Simulation summary

An interstitial fluorine atom (Fᵢ) in strontium calcium antimonide SrCaSb (space group I4/mmm) was studied in r2SCAN+rVV10, where its binding energy of one added F atom equals 5.76 eV, its volume that one added F atom takes up equals -7.6 Å³ and its change of the cell's net moment with one F atom added equals 0.00 μB.